Computed values

Pt2Sn3 intermetallic in R-3c, Bi_Sn center, 1 of 18 replaced by OFR2 -> density of states N(E) averaged over approximately EF ± 0.4 eV 0.413 states/eV per atom
ZrMoSe3Te in P3m1, As_Se center (site 2 of 3), 1 of 12 replaced by hybrid DFT (HSE06) -> density of states N(E) averaged over approximately EF ± 0.4 eV 0.338 states/eV per atom
Ba5V5O14 (barium vanadium oxide) in P-3m1, Ca_Ba center (9-fold site), 1 of 5 replaced by DFT-PBEsol -> density of states N(E) averaged over approximately EF ± 0.4 eV 0.395 states/eV per atom, spin polarisation near the Fermi level 45.01 %, net magnetic moment of the simulation cell (spin only) 5 Bohr magnetons, largest atomic spin magnetic moment 1.522 Bohr magnetons
Ba4AgGe in C2/c, neutral C interstitial, 24-atom cell by DFT (r2SCAN) (remark: doubtful: the average over energy may be far from the value at the Fermi level itself, and can even change the other way) -> density of states N(E) averaged over approximately EF ± 0.4 eV 0.834 states/eV per atom
CaRh2GaSi (calcium rhodium gallium silicide) in P4/nmm, Cu_Ga center, 1 of 6 replaced by hybrid DFT (HSE06) -> density of states N(E) averaged over approximately EF ± 0.4 eV 0.262 states/eV per atom
hcp nickel by DFT (r2SCAN) -> density of states N(E) averaged over approximately EF ± 0.4 eV 1.400 states/eV per atom, spin polarisation near the Fermi level -79.16 %, largest atomic spin magnetic moment 0.744 Bohr magnetons [lab value: Ni (fcc, Fm-3m): ordered moment 0.6 μB (for Ni, 0 K, neutron diffraction)]
Ir7Al in Fm-3m by DFT-PBEsol -> density of states N(E) averaged over approximately EF ± 0.4 eV 0.803 states/eV per atom
Nb5Si2P in Fmmm, Zn_Si center, 1 of 8 replaced by SOGGA11 -> density of states N(E) averaged over approximately EF ± 0.4 eV 0.481 states/eV per atom
Ag2TeS in Cmc21, neutral Ag vacancy (next to 3 Ag, 1 S and 2 Te), 32-atom cell by r2SCAN+D4 -> density of states N(E) averaged over approximately EF ± 0.4 eV 0.135 states/eV per atom
Ta2Nb2Ir5 intermetallic in Immm by r2SCAN+SOC (remark: doubtful: the cells may differ in a second way, such as a distortion that only some of them made, so their differences needn't come from the stated change) -> density of states N(E) averaged over approximately EF ± 0.4 eV 0.542 states/eV per atom
Ti2RhSi2 (titanium rhodium silicide) in P4/mbm, Ge_Si center, 1 of 12 replaced by r2SCAN+SOC -> density of states N(E) averaged over approximately EF ± 0.4 eV 0.508 states/eV per atom
Nb6WRh intermetallic in Pm-3, neutral Rh_Nb center, 32 atoms/cell by DFT (r2SCAN) -> density of states N(E) averaged over approximately EF ± 0.4 eV 0.910 states/eV per atom